crystal & symmetry & system & method & frequency at 50% cumulative lattice thermal conductivity for 100 nm grains [1/cm] & frequency at 90% cumulative lattice thermal conductivity for 100 nm grains [1/cm] \\
\hline
rhombohedral BaPt(BO$_3$)$_2$ & R-3 & at 300 kelvin & r2SCAN & 71 & 172 \\
orthorhombic CdZn$_4$Se$_4$S & Imm2 & at 300 kelvin & r2SCAN & 53 & 116 \\
BaLa2O4 & Fd-3m & at 300 K & r2SCAN & 55 & 132 \\
orthorhombic GaTeCl & Pnnm & at 300 kelvin & r2SCAN+rVV10 & 45 & 101 \\
monoclinic LaY$_3$Se$_6$ & P2$_1$/m & at 600 kelvin & r2SCAN+rVV10 & 54 & 123 \\
monoclinic KBaB$_5$O$_9$ & P2$_1$/c & at 600 kelvin & r2SCAN & 68 & 685 \\
Ba2Se3 & Cmc21 & at 300 K & r2SCAN+rVV10 & 39 & 119 \\
ilmenite CdTiO$_3$ & R-3 & at 300 kelvin & r2SCAN & 73 & 271 \\